[PET-OMat-S (machine-learned potential)] L12 CuNi3(111) slab, 10.1 Å slab: specific surface energy = 1.91 J/m2